Calculated properties

Compound & Space group & Theory & Result \\
\hline
Zr$_{6}$Hg$_{6}$C$_{5}$ & #187 & DFT (r2SCAN) & mass per unit volume 10.00 g/cm^3; energy above the convex hull of competing phases 6 meV atom⁻¹; E$_{coh}$ per atom 5.05 eV/atom; D(E$_{F}$) 0.16 per eV per atom \\
chalcopyrite In$_{0.5}$Ga$_{0.5}$P & - & DFT (r2SCAN) & mass per unit volume 4.48 g/cm^3; energy above the convex hull of competing phases 12 meV atom⁻¹; E$_{coh}$ per atom 3.44 eV/atom \\